Calculated properties

N2 on NaF(001) at −3% strain / PBE-D3 / distance d to the binding site: 2.79 Å / vacuum level shift: -0.019 eV